First-principles data

| Crystal | Space group | Functional | Remark | Enthalpy of formation [eV/atom] |
|---|---|---|---|---|
| trigonal GeSi5 | P3m1 | r²SCAN | doubtful: it includes the strain energy of another functional's geometry | 0.0 |
| tetragonal TlInTe2 | I4/mcm | GGA-PBEsol | - | -0.3 |